Simulation summary

compound  space group  theory  remark  enthalpy of formation [eV per atom]
Mo<sub>3</sub>Se<sub>2</sub>Te<sub>4</sub>  P-6m2, No. 187  rVV10  -  -0.28
C3H3ClN2O3  P21/m  r2SCAN+rVV10  -  -0.15
TiAu2Ag6  C2/m  PBEsol  -  -0.08
Co<sub>2</sub>Pt<sub>2</sub>Cu<sub>3</sub>  C2/m, No. 12  PET-OMat-S (machine-learned potential)  -  -0.01
VPdS<sub>2</sub>  P-6m2, No. 187  RPA@r2SCAN  -  -0.84
BaCdAu2As2  P-3m1  PBEsol  -  -0.46
Cd<sub>2</sub>Cu<sub>5</sub>S<sub>7</sub>  R3m, No. 160  PBEsol  -  -0.26
MnFe<sub>4</sub>Pt<sub>4</sub>Ni  P4mm, No. 99  r2SCAN  doubtful: it includes the strain energy of another functional's geometry  -0.31